First-principles data

| formula | space group | system | functional | remark | calculated energy gap [eV] | expt. |
|---|---|---|---|---|---|---|
| ordered In<sub>0.25</sub>Ga<sub>0.75</sub>P | No. 25 | - | DFT-HSE06 | - | 2.17 | - |
| Ge<sub>6</sub>SeS<sub>5</sub> | No. 8 | - | r²SCAN+rVV10 | - | 0.25 | - |
| wurtz-stannite MgCu<sub>2</sub>SiS<sub>4</sub> | - | - | DFT-HSE06 | - | 3.10 | band gap = 3.2 eV (orthorhombic) |
| 3R-YCuO<sub>2</sub> | - | +1% uniaxial strain along [11-20] | DFT (LDA) | - | 2.65 | unstrained YCuO2 (phase not stated): optical gap = 3.5 eV |
| AlInGa₂N₂As₂ | No. 6 | - | DFT-HSE06 | - | 0.48 | - |
| Ag<sub>3</sub>VTe<sub>4</sub> | No. 215 | - | M06 | - | 1.89 | - |
| LiTlSSe | No. 24 | - | HISS+SOC | - | 2.09 | - |
| AlSiCN | No. 156 | -3% biaxial strain in the (11-20) plane | DFT-r2SCAN | - | 3.58 | - |
| VNi2Si3 | P-4m2 | - | HISS | - | 0.00 | - |
| Fe<sub>2</sub>Zn<sub>2</sub>OS<sub>3</sub> | No. 21 | - | HISS | doubtful | 3.13 | - |
| orthorhombic BaPbO<sub>3</sub> | - | - | DFT (LDA) | - | 0.25 | - |
| YSc<sub>2</sub>AlN<sub>4</sub> | No. 65 | +3.6% biaxial strain in the (010) plane, other dimensions held | DFT-HSE06 | - | 1.37 | - |
| CuCoO<sub>2</sub> delafossite | - | - | DFT-HSE06 | - | 2.39 | - |
| Pb<sub>2</sub>MgS<sub>2</sub>Se | No. 164 | - | DFT-HSE06 | - | 0.81 | - |
| RbNaZnF<sub>6</sub> | No. 149 | - | DFT-HSE06 | doubtful: a missing or small moment may come from starting with too little spin, or none | 0.00 | - |
| CdZn<sub>4</sub>O<sub>2</sub>Te<sub>3</sub> | No. 160 | - | DFT-HSE06 | - | 0.00 | - |